melt-quenched amorphous InGaZnO4 (quench rate 270 K/ps), O atom (bonded to 2 In and 2 Zn; 3.79 Å from the defect) at interstitial H (charge -1; as a hydroxyl; nearest metals Zn at 2.4 Å, Ga at 2.4 Å, Ga at 2.8 Å, Ga at 3.4 Å and Ga at 3.6 Å) by HSE06 on r2SCAN geometries (remark: such values missed their lab check; a learned potential made the glass; metals trap two of the electrons, and in HSE06 such forms are almost never as stable as charge +1; includes a lasting rearrangement of the glass) → ¹⁷O quadrupole coupling constant (C_Q) -2.79 MHz